Computed values

compound & system & theory & remark & result \\
\hline
amorphous In-Zn oxide (In:Zn = 1:2) & O atom (bonded to 2 In and 1 Zn; 2.80 Å from the defect) at interstitial H (charge -1; as H on metal; nearest metals Zn at 1.6 Å, Zn at 1.7 Å, In at 2.8 Å, Zn at 2.8 Å and Zn at 3.3 Å) & HSE06 on r2SCAN geometries & such values missed their lab check; a learned potential made the glass; usually not the lowest form at this charge & ¹⁷O quadrupolar coupling constant C_Q 5.51 MHz \\
amorphous phase of In-Ga-Zn-O with 5:1:6 cation stoichiometry & O atom (bonded to 1 In, 1 Ga and 1 Zn; 2.81 Å from the defect) at an O vacancy holding two H (charge 0; as two H on metals; the missing O was bonded to 4 Zn; nearest metals Zn at 1.9 Å, Zn at 1.9 Å, Zn at 1.9 Å, Zn at 2.2 Å and Ga at 3.5 Å) & HSE06 on r2SCAN geometries & such values missed their lab check; a learned potential made the glass & ¹⁷O quadrupolar coupling constant C_Q 5.24 MHz \\
In-Ga-O in the amorphous phase (In:Ga at. ratio 2:1) & O atom (bonded to 3 In and 1 Ga; 3.66 Å from the defect) at interstitial H (charge +1; as a hydroxyl; nearest metals In at 2.3 Å, In at 2.6 Å, In at 2.7 Å, In at 2.7 Å and Ga at 3.0 Å) & r²SCAN & such values missed their lab check; a learned potential made the glass; the sign means little, as η is near 1 & ¹⁷O quadrupolar coupling constant C_Q -3.07 MHz; electric field gradient asymmetry parameter 0.98 \\
In-Zn-O in the amorphous phase (In:Zn at. ratio 1:5) & O atom (bonded to 1 In and 3 Zn; 3.54 Å from the defect) at an O vacancy holding one H (charge +1; as H on metal; the missing O was bonded to 2 In and 2 Zn; nearest metals Zn at 2.0 Å, Zn at 2.0 Å, In at 2.2 Å, In at 2.9 Å and Zn at 3.2 Å) & LAK on r2SCAN geometries & such values missed their lab check; a learned potential made the glass; the sign means little, as η is near 1 & ¹⁷O quadrupolar coupling constant C_Q -2.17 MHz \\
amorphous phase of In-Ga-Zn-O with 3:1:1 cation stoichiometry & O atom (bonded to 4 In; 3.77 Å from the defect) at an O vacancy holding two H (charge +2; as one H on metal and a hydroxyl; the missing O was bonded to 4 In; nearest metals In at 2.1 Å, In at 2.5 Å, In at 2.6 Å, In at 3.1 Å and In at 3.7 Å) & LAK on r2SCAN geometries & such values missed their lab check; a learned potential made the glass & ¹⁷O quadrupolar coupling constant C_Q -1.21 MHz \\
Ga-Zn-O in the amorphous phase (Ga:Zn at. ratio 2:1) & O atom (bonded to 1 Ga and 2 Zn; 3.37 Å from the defect) at interstitial H (charge +1; as a hydroxyl; nearest metals Ga at 2.3 Å, Ga at 2.4 Å, Ga at 2.6 Å, Zn at 2.6 Å and Zn at 3.0 Å) & LAK on r2SCAN geometries & such values missed their lab check; a learned potential made the glass & ¹⁷O quadrupolar coupling constant C_Q 4.15 MHz \\
In-Ga-O in the amorphous phase (In:Ga at. ratio 1:2) & O atom (bonded to 1 In and 3 Ga at 1.86 to 2.32 Å), melt-quench model no. 6, without defects & r²SCAN & such values missed their lab check; a learned potential made the glass & ¹⁷O quadrupolar coupling constant C_Q -4.46 MHz; electric field gradient asymmetry parameter 0.66 \\
amorphous In-Ga oxide (In:Ga = 3:1) & O atom (bonded to 4 In at 2.12 to 2.58 Å), defect-free, quenched sample 5 & r²SCAN & such values missed their lab check; a learned potential made the glass & ¹⁷O quadrupolar coupling constant C_Q 6.65 MHz; electric field gradient asymmetry parameter 0.68 \\
amorphous phase of In-Ga-Zn-O with 2:3:1 cation stoichiometry & O atom (bonded to 1 In, 2 Ga and 1 Zn at 1.88 to 2.32 Å), melt-quench model no. 8, without defects & r²SCAN & such values missed their lab check; a learned potential made the glass & ¹⁷O quadrupolar coupling constant C_Q 2.35 MHz; electric field gradient asymmetry parameter 0.68 \\
amorphous phase of In-Ga-Zn-O with 1:3:6 cation stoichiometry & O atom (bonded to 1 Ga and 2 Zn at 1.80 to 1.92 Å), melt-quench model no. 6, without defects & r²SCAN & such values missed their lab check; a learned potential made the glass & ¹⁷O quadrupolar coupling constant C_Q 5.16 MHz; electric field gradient asymmetry parameter 0.69 \\
amorphous phase of In-Ga-Zn-O with 3:2:1 cation stoichiometry & O atom (bonded to 4 In; 3.11 Å from the defect) at an O vacancy holding one H (charge -1; as H on metal; the missing O was bonded to 2 In and 1 Ga; nearest metals Ga at 1.9 Å, In at 2.3 Å, In at 2.3 Å, In at 3.3 Å and In at 3.5 Å) & LAK on r2SCAN geometries & such values missed their lab check; a learned potential made the glass; it may ionize in a larger cell; metals trap two of the electrons, and in HSE06 such forms are almost never as stable as charge +1 & ¹⁷O quadrupolar coupling constant C_Q 2.20 MHz \\
amorphous phase of In-Ga-Zn-O with 4:1:1 cation stoichiometry & O atom (bonded to 2 In and 2 Zn at 1.97 to 2.29 Å), melt-quench model no. 5, without defects & r²SCAN & such values missed their lab check; a learned potential made the glass; the sign means little, as η is near 1 & ¹⁷O quadrupolar coupling constant C_Q 1.87 MHz; electric field gradient asymmetry parameter 0.96 \\
In-Ga-O in the amorphous phase (In:Ga at. ratio 1:5) & O atom (bonded to 3 Ga; 2.85 Å from the defect) at interstitial H (charge +1; as a hydroxyl; nearest metals Ga at 2.3 Å, Ga at 2.5 Å, Ga at 2.6 Å, Ga at 3.0 Å and Ga at 3.2 Å) & HSE06 on r2SCAN geometries & such values missed their lab check; a learned potential made the glass & ¹⁷O quadrupolar coupling constant C_Q 5.69 MHz \\
Ga-Zn-O in the amorphous phase (Ga:Zn at. ratio 1:5) & O atom (bonded to 4 Zn at 1.94 to 2.06 Å) (the lower in coupling of 2 such), melt-quench model no. 4, without defects & HSE06 on r2SCAN geometries & such values missed their lab check; a learned potential made the glass; the sign means little, as η is near 1 & ¹⁷O quadrupolar coupling constant C_Q -3.05 MHz \\
amorphous InGaZnO4 generated with a cooling rate of 270 K/ps & O atom (bonded to 2 Ga and 1 Zn; 2.90 Å from the defect) at an O vacancy with one H 2.1 Å away (charge -1; as H on metal; the missing O was bonded to 1 Ga and 3 Zn; the metals nearest to the vacant site are Ga at 1.7 Å, Zn at 1.8 Å, Zn at 2.0 Å, Zn at 2.6 Å and Zn at 2.7 Å) & LAK on r2SCAN geometries & such values missed their lab check; a learned potential made the glass; it may ionize in a larger cell; metals trap two of the electrons, and in HSE06 such forms are almost never as stable as charge +1; includes a lasting rearrangement of the glass & ¹⁷O quadrupolar coupling constant C_Q 4.47 MHz \\
In-Zn-O in the amorphous phase (In:Zn at. ratio 2:1) & O atom (bonded to 3 In and 1 Zn; 3.42 Å from the defect) at an O vacancy (charge +2; the missing O was bonded to 3 In; nearest metals In at 2.1 Å, In at 2.5 Å, In at 2.8 Å, Zn at 3.0 Å and Zn at 3.3 Å) & HSE06 on r2SCAN geometries & such values missed their lab check; a learned potential made the glass; includes a lasting rearrangement of the glass; the sign means little, as η is near 1 & ¹⁷O quadrupolar coupling constant C_Q 3.42 MHz \\